Crystal  Case  Method  Remark  Result
clean rutile SnO$_{2}$ (110) surface  ordered monolayer of the amine C4H11N (R-NH2 → RNH2*, R = butyl), 2.33 molecules/nm², 1 per cell  rev-vdW-DF2  this kind of calculation missed its lab check; sensitive to the slab's thickness  monolayer thickness (from the uncoated surface's top atom to the molecules', not counting H) 3.4 Å
parallel-aligned CdI$_{2}$ homobilayer with AbC/AbC registry  stacking order: bottom → top, anions: uppercase  LDA  not checked against measurements  interlayer spacing between the facing atomic planes 3.280 Å; interlayer shear mode of rigid layers 12.9 cm-1; interlayer breathing mode of rigid layers 23.5 cm-1
amorphous ternary oxide containing gallium and zinc in a mole ratio of 2 to 1  O atom (neighbours Ga at 1.83 Å (which has 4 O), Zn at 1.89 Å (4 O), Zn at 1.90 Å (4 O); 2.83 Å from the defect) at an O vacancy holding one H (charge +1; as H on metal; the missing O was bonded to 2 Ga and 1 Zn; nearest metals Ga at 1.7 Å, Zn at 3.0 Å, Ga at 3.0 Å, Ga at 3.2 Å and Ga at 3.5 Å)  r²SCAN  not checked against measurements; a learned potential made the glass; includes a lasting rearrangement of the glass; without the cell's charged background, about 0.2 eV higher per unit of positive charge; with the core hole its sign may differ  initial-state O 1s binding-energy shift (relative to its element's mean in the defect-free film) -0.24 eV; initial-state O 1s binding-energy shift (relative to the same atom without the defect) 0.73 eV
Al/Ru-terminated RuAl(110) with adsorbed CH$_{3}$C(O)CHC(CH$_{2}$)O  -  rev-vdW-DF2  this method missed its lab check  formation energy (against CH4(g), H2O(g) and H2(g)) 3.84 eV